First-principles data

With EAM (force field), we obtain for the (100) surface of FeCoPt2 (I4/mmm) (9.4 Å film) a surface energy γ of 2.63 J/m^2.

Calculations on a (001)-oriented Ni₆Fe₅Ge surface (Immm, No. 71) (5.2 Å thick layer) with SevenNet-l3i5 (machine-learned potential) yield a surface energy γ of 2.46 J/m^2.